Calculations on Ba$_{2}$O$_{2}$RuSe$_{2}$(010) (space group C2/m) (thickness t = 10.0 Å) with HSE12s yield a net spin moment of 0.29 Bohr magnetons per atom. Calculations on the (100) surface of Li2EuGeS4 (space group I-42m) (9.7 Å film) with hybrid DFT (HSE06) yield a net spin moment of 0.88 Bohr magnetons per atom.